First-principles data

hydroxylated alpha-phase Al₂O₃ (0001) with 15.3 × 10¹⁴ bridging OH groups per cm², N atom (in C10H24N3W; bonded to 2 C and W) of the adsorbed product of the step O-H* + W(NtBu)2(NMe2)2 → O-W(NtBu)2(NMe2)* + HNMe2, areal coverage of 0.73 per square nanometer
functional: r2SCAN ΔSCF on r2SCAN+rVV10 geometries
remark: its lab check passed, but had no case like this; the product may have lower forms
N 1s BE (vs. E_vac of the adsorbate-free surface, one-point calibration to experiment): 401.63 eV

rutile tin dioxide, substitutional zinc impurity at the tin site complexed with a substitutional nitrogen impurity at the oxygen site (Zn_Sn–N_O), charge +2, spin 1/2, about C1 symmetry, nucleus: O with 1 N at 1.35 Å and 2 Sn at 2.14 to 2.30 Å, 1.35 Å from the atom with the most spin
functional: HSE06
isotropic hyperfine parameter a for ¹⁷O: -23.8 MHz
¹⁷O anisotropic HFCC A_aniso (A∥ = A_iso + 2A_aniso): -32.9 MHz
oxygen-17 quadrupole coupling constant (QCC): -11.3 MHz
EFG asymmetry parameter η: 0.32
atomic spin population (Voronoi partitioning): 0.180 electrons
site-projected net spin of s character (PAW sphere): 0.004 electrons

tetragonal strontium titanate (I4/mcm), substitutional iridium impurity at the titanium site (Ir_Ti), total magnetic moment 1 μB for q = 0 and 0 μB for q = -1
functional: DD-r2SCAN
remark: depends on the cell's size; may include a distortion of the host itself; such values missed their lab check
vertical PL energy, conduction band electron captured by the defect at q = 0: 0.85 eV
vertical optical ionization energy, electron to the conduction band, initial charge state -1: 2.45 eV
vertical emission energy for recombination of a valence band hole with the defect in charge state -1: 1.30 eV
vertical optical transition energy for hole ionization at q = 0: 2.90 eV

AlN(0001), with OH on three in four of the top Al atoms and H2O on the rest, Cl atom (in ClH2Si; bonded to Si; accepting 2 H bonds from O) of reacted SiH2Cl2 (split into ClH2Si (on O) and Cl (with no bond to the surface)), coverage 1.00 per nm²
functional: HSE06 ΔSCF on r2SCAN+rVV10 geometries
remark: its lab check passed, but had no case like this; the slab has an unscreened polarization field; the surface is metastable, as it has a lower form; the slab's own field lowers the top's lines by roughly 0.55 eV against the substrate's; other products may be lower
Cl 2p3/2 BE (vs. E_vac of the adsorbate-free surface, one-point calibration to experiment): 204.32 eV